With PBE+D3(BJ), we obtain for BiSbTe3 (R3m) a lattice parameter a of 4.330 Å, a c of 30.04 Å, a density of 7.287 g/cm3, an avg. NN distance r_NN of 3.063 Å, a shortest center-to-vertex distance in the Sb coordination polyhedron of 3.013 Å and a d_max from Sb to its first coordination shell of 3.161 Å.